Computed values

Hg5S3Se2 (space group C2), (100) surface, 18.9 Å film | PBEsol | average nearest-neighbor distance: 2.497 Å | film thickness measured between the outermost atomic centers: 18.66 Å | minimum interatomic distance: 2.321 Å
Al4Ni2RhIr(11-20) slab (space group R-3m, no. 166), 8.3 Å thick film | r2SCAN | average nearest-neighbor distance: 2.486 Å | film thickness measured between the outermost atomic centers: 6.432 Å | minimum interatomic distance: 2.428 Å
Cu2HgSiS4 (space group I-42m), (100) surface, 13.5 Å film | PBEsol | average nearest-neighbor distance: 2.230 Å | film thickness measured between the outermost atomic centers: 13.20 Å | minimum interatomic distance: 2.090 Å
Ga4AlAs4Sb (space group R3m), (11-20) surface, 6.1 Å film | HSE06 | average nearest-neighbor distance: 2.467 Å | film thickness measured between the outermost atomic centers: 4.939 Å | minimum interatomic distance: 2.429 Å
AuTaHf(100) slab (space group P4/nmm, no. 129), 10.3 Å thick film | r2SCAN | average nearest-neighbor distance: 2.780 Å | film thickness measured between the outermost atomic centers: 8.618 Å | minimum interatomic distance: 2.724 Å
Cu2Rh(0001) slab (space group P-3m1, no. 164), 12.5 Å thick film | r2SCAN | average nearest-neighbor distance: 2.566 Å | film thickness measured between the outermost atomic centers: 10.51 Å | minimum interatomic distance: 2.500 Å
In4Rh2Ir, (10-11) film, ~8 Å thick, indexed on the ordered crystal's axes, outermost In replaced by Al | PBEsol | average nearest-neighbor distance: 2.525 Å | thickness excluding van der Waals radii: 5.969 Å | first-neighbor distance from a substitutional site to the film's host atoms: 2.398 Å
FeMn4Ti5(101) slab (space group P4/mmm, no. 123), 8.6 Å thick film | r2SCAN (remark: doubtful) | average nearest-neighbor distance: 2.535 Å | film thickness measured between the outermost atomic centers: 8.687 Å | minimum interatomic distance: 2.454 Å